First-principles data

first intermediate in the aqueous cleavage of the Ga-O bond of Ga(OH)2(H2O)-OSi(OH)3 (a cluster model of a silicate of Ga) by HF with H3O⁺, 3 further explicit waters, etchant at 1 mol/L, its parts already together, a path on which the metal first binds the new group; at this point: with the bond whole and a new group other than water on the metal by B3LYP-D4/C-PCM → angle between the newly formed bond and the leaving-group bond 179 °